rev-vdW-DF2 gives NH2 on Ru(0001) precovered with 1.3 ethylbenzene molecules per nm² (1.59 nm² cell, PhEt: ethylbenzene) a q_ads (Bader) of -0.36 e, a ΔΦ_ads of -0.19 eV and a harmonic ν_max of the adsorbate of 3406 cm-1.
r2SCAN+rVV10 gives AlMe2Cl on clean Ir(111) (coverage 0.98 per nm², intact) (remark: partly dissociated, with a bond stretched by over 18%) an adsorbate net charge from Bader analysis of 0.66 e and a change in work function on adsorption (ΔΦ) of -0.52 eV.
rev-vdW-DF2 gives COOH adsorbed on Mo(110) precovered with 6.2 O per nm² (1.12 nm² cell) a q_ads (Bader) of -0.64 e, a ΔΦ_ads of 0.02 eV and a harmonic ν_max of the adsorbate of 3415 cm-1.
rev-vdW-DF2 predicts that cyclic C(CHCH)CHCHCHCH adsorbed on the Rh(111) surface has a q_ads (Bader) of -0.38 e, a work function change upon adsorption at one adsorbate per 1.01 nm² of -1.03 eV and a harmonic ν_max of the adsorbate of 3098 cm-1.
r2SCAN+rVV10 predicts that dicobalt hexacarbonyl tert-butylacetylene adsorbed on bare Cu(111) (coverage 0.67 per nm², intact) (remark: partly dissociated, with a bond stretched by over 18%) has an adsorbate net charge from Bader analysis of -1.19 e and a change in work function on adsorption (ΔΦ) of -0.05 eV.
r2SCAN+rVV10 predicts that Hf(NMe2)4 adsorbed on aminated monoclinic HfO2(001), with 3.8 bridging NH2 and 3.8 bridging OH per nm² (coverage 0.95 per nm², intact) (remark: the surface is metastable, as it has a lower form; at best metastable, as a reacted form is lower in r2SCAN+rVV10) has an adsorbate net charge from Bader analysis of 0.00 e and an adsorption-induced vacuum level shift of 0.06 eV.
r2SCAN+rVV10 gives AlMe3 adsorbed on TiN(111), with a full layer of O in the places of the next N, and H on one O in three (coverage 1.08 per nm², intact) (remark: an idealized termination) an adsorbate net charge from Bader analysis of 0.10 e and a change in work function on adsorption (ΔΦ) of 1.00 eV.
r2SCAN+rVV10 predicts that SiH4 on bare low-quartz SiO2(0001) with siloxane bridges (coverage 0.70 per nm², intact) has an adsorbate net charge from Bader analysis of 0.01 e and an adsorption-induced vacuum level shift of 0.02 eV.
r2SCAN+rVV10 predicts that Sn(NMe2)4 adsorbed on bare Si(100), with buckled dimers (p(2×2)) (coverage 0.85 per nm², intact) (remark: at best metastable, as a reacted form is lower in r2SCAN+rVV10) has an adsorbate net charge from Bader analysis of -0.17 e and an adsorption-induced vacuum level shift of -1.15 eV.
r2SCAN+rVV10 gives atomic N adsorbed on hydroxylated bixbyite In2O3(111), with 3.4 bridging OH per nm² (coverage 0.56 per nm²) (remark: the gap nearly closes, so it's sensitive to the cell and method; a bond of the surface opens) an adsorbate net charge from Bader analysis of -0.46 e, an adsorption-induced vacuum level shift of 0.09 eV and an unsigned net spin moment of the adsorbate by Hirshfeld population analysis of 0.60 Bohr magnetons.
rev-vdW-DF2 gives the SiI3 adsorbate on the Co/Si-terminated CoSi(100) facet (remark: some starts fell apart, so it may be short-lived) a q_ads (Bader) of -0.13 e, a work function change upon adsorption at one adsorbate per 1.17 nm² of 0.20 eV and a harmonic ν_max of the adsorbate of 383 cm-1.
r2SCAN+rVV10 predicts that TiCl4 adsorbed on bare α-Al2O3(0001) (coverage 0.73 per nm², intact) (remark: partly dissociated, with a bond stretched by over 18%) has an adsorbate net charge from Bader analysis of -0.53 e and an adsorption-induced vacuum level shift of 0.55 eV.
r2SCAN+rVV10 gives adsorbed SiH4 on clean Pnma NiSi(010), with b the shortest cell edge (coverage 0.89 per nm², intact) (remark: the thin slab distorts; the surface is metastable, as it has a lower form; at best metastable, as a reacted form is lower in r2SCAN+rVV10) an adsorbate net charge from Bader analysis of -0.04 e and a change in work function on adsorption (ΔΦ) of -0.14 eV.
r2SCAN+rVV10 predicts that SiF4 on the bare nickel (111) surface (coverage 1.20 per nm², intact) has an adsorbate net charge from Bader analysis of -0.07 e, a change in work function on adsorption (ΔΦ) of -0.16 eV and an unsigned net spin moment of the adsorbate by Hirshfeld population analysis of 0.00 Bohr magnetons.
rev-vdW-DF2 predicts that atomic Si adsorbed on Si-terminated NbSi2(10-12) has a q_ads (Bader) of 0.04 e, a work function change upon adsorption at one adsorbate per 1.53 nm² of 0.06 eV and a harmonic ν_max of the adsorbate of 292 cm-1.
r2SCAN+rVV10 predicts that HBr on clean β-Ga2O3(010) (coverage 0.73 per nm², intact) (remark: the surface is metastable, as it has a lower form; at best metastable, as a reacted form is lower in r2SCAN+rVV10) has an adsorbate net charge from Bader analysis of 0.11 e and an adsorption-induced vacuum level shift of -0.57 eV.
r2SCAN+rVV10 predicts that C2H2 adsorbed on hydroxylated anatase TiO2(001), with 4.7 terminal OH per nm² (coverage 0.78 per nm², intact) (remark: the real surface's reconstruction is left out; some Bader basins are ill defined) has an adsorbate net charge from Bader analysis of 0.04 e.